Within r²SCAN+rVV10 with HSE06 band edges, magnesium on the indium site (MgIn) in CuPt-ordered InAs<sub>0.5</sub>P<sub>0.5</sub> in R3m (site 3a at 0 0 0.5) is found to have a transition level above valence band (0/-1) of 0.02 eV and a transition level below conduction band (0/-1) of 0.81 eV.
Within r²SCAN, a dilute As solute in L12 TiPt3 in Pm-3m (remark: it replaces Ti; with a chemical potential of -3.2 eV for the replaced atom) is found to have a heat of solution from its element of 0.70 eV.
Within r²SCAN, the (103) surface of V2Pd3 in I4/mmm (ending in half a plane of Pd over V, Pd and Pd) is found to have a work function of 4.31 eV.
The (011) surface of Zr3PdPt2In2Ga in Amm2 (ending in ZrIn over Pd and, on the other side, ending in In over Pt) was studied in r²SCAN, where its mean surface energy equals 1.60 J/m² and its mean tensile surface stress averaged over directions equals 2.6 N/m.
a Zn<sub>2</sub>K<sub>2</sub>Si<sub>8</sub>O<sub>19</sub>(20-1) slab in C2 (top layer O, then Zn and O) was studied in r²SCAN, where its surface energy equals 1.29 J/m².
Antisite magnesium on the copper sublattice (MgCu) in InMgCuTe<sub>3</sub> in Cm (in the growth that favours it most) was studied in r²SCAN+rVV10 with HSE06 band edges, where its formation energy with Fermi level at valence band top (charge +1) equals -0.42 eV, its formation energy with Fermi level at valence band top (charge 0) equals 0.98 eV and its formation energy with Fermi level at valence band top (charge -1) equals 2.61 eV.
Within HSE, the (01-12) surface of B6As in R-3m (ending in 3 B over As, from the bulk band edges) is found to have an electron affinity of 3.05 eV.
The (101) surface of Li4NpO5 in I4/m (ending in O over Li, O and Np, from the bulk band edges) was studied in r²SCAN, where its ionization energy equals 5.12 eV.
Within r²SCAN, an Al<sub>3</sub>CoLu<sub>2</sub>(10-11) slab in P6<sub>3</sub>/mmc (top layer a half layer of Co, then Al) is found to have an outer atoms move out from slab middle (Co) of -0.48 Å.
Within r²SCAN with HSE06 band edges, sulfur on the nitrogen site (SN) in CuCaN in P4<sub>2</sub>/mmc (remark: further charges may be stable) is found to have a transition level above valence band (+1/0) of 1.37 eV and a transition level below conduction band (+1/0) of 0.01 eV.
Within r²SCAN+rVV10 with HSE06 band edges, scandium on the beryllium site (ScBe) in alpha-beryllium chloride is found to have a transition level above valence band (+1/0) of 4.32 eV, a transition level below conduction band (+1/0) of 3.53 eV, a transition level above valence band (0/-1) of 6.60 eV, a transition level below conduction band (0/-1) of 1.25 eV, a transition level above valence band (-1/-2) of 7.74 eV and a transition level below conduction band (-1/-2) of 0.11 eV.
Interstitial O in Ra2B5O9I in Pnn2 was studied in DD-RSH-CAM, where its transition level above valence band (0/-2) equals 3.50 eV and its transition level below conduction band (0/-2) equals 3.34 eV.
Within r²SCAN, a substitutionally disordered alloy of Al<sub>0.633</sub>Mn<sub>0.367</sub>As in F-43m is found to have a volume of 23.1 Å³ per atom.
Within r²SCAN, the (001) surface of BaCaAu3 in Cmcm (ending in BaCaAu3 over BaCaAu3) is found to have a surface energy of 0.72 J/m².
Within r²SCAN+rVV10, a MoW<sub>2</sub>Se<sub>6</sub>(0001) slab in P3m1 (top layer Se, then W, Se, Se, W, Se and Se, from the bulk band edges) is found to have an ionization energy of 5.09 eV.
Within r²SCAN, a neutral zirconium-site vacancy (VZr) in In<sub>4</sub>Rh<sub>2</sub>Zr<sub>5</sub> in Pbam (site 2a at 0 0 0, Zr-rich) is found to have a formation energy of 1.51 eV.